Computed values

crystal  space group  theory  calculated E_gap [eV]
MoPt4  I4/mmm, #139  v2-sregTM  0.00